Computed values

Calculations on a shorted thin-film capacitor of wurtzite-structured Al$_{0.86}$Sc$_{0.14}$N(0001) with N-terminated NbN(111) as top and bottom electrodes (8 cation planes thick, ordered alloy with zigzag chains of the rarer cation, rock-salt NbN strained to fit the film, single domain, at the interface that the polarization points away from) with r2SCAN+rVV10 (remark: not checked against measurements; an electrode reconstructed; an interface reacted; the film reconstructed here) yield a density of atomic contacts across the interface between film-side Al and electrode-side Nb of 9.9 per nm², a smallest interatomic separation between film-side Al and electrode-side Nb of 2.58 Å, an interatomic distance averaged over Al(film)···Nb(electrode) contacts of 3.05 Å, a density of atomic contacts across the interface between film-side Sc and electrode-side Nb of 4.9 per nm², a smallest interatomic separation between film-side Sc and electrode-side Nb of 3.12 Å and an interatomic distance averaged over Sc(film)···Nb(electrode) contacts of 3.29 Å.